Calculated properties

r2SCAN+rVV10 run on pristine C54 TiSi₂(001), C atom (in C12H29N3Ta; bonded to N and 3 C) of reacted Ta(NtBu)(NEt2)3 (split into C12H29N3Ta (on Si and Ti) and C4H10N (on Si and Ti)), at a coverage of 0.64/nm² (remark: the thin slab distorts; the surface is metastable, as it has a lower form; other products may be lower) finished: d_C-N = 1.43 Å, d_min(C–C) = 1.53 Å, longest C–C bond length = 1.54 Å, z − z(top heavy atom of the adsorbate-free surface) = 3.7 Å
r2SCAN run on beta-gallium oxide, N-C pair (NO–CO), charge -1, at a 3-fold site of O, C1 but nearly Cs symmetry finished: d(C–N) at the defect = 1.564 Å, total spin moment m_spin = 0 μB